orthorhombic Y<sub>3</sub>O<sub>4</sub>Cl (Cmcm, orthorhombic), nitrogen-for-oxygen substitution (site 1 of 3), 1 out of 16 by GGA-PBEsol → M<sub>tot</sub> per cell 1 μB, maximum spin magnetic moment on a single atom 0.695 μB
hexagonal Cr<sub>5</sub>Ge<sub>3</sub>C (P6<sub>3</sub>/mcm, hexagonal), boron-for-carbon substitution, with 16.7% boron by r²SCAN (remark: doubtful: the run may have ended in a false, metastable or unconverged electronic or spin state) → M<sub>tot</sub> per cell 41.54 μB, maximum spin magnetic moment on a single atom 2.258 μB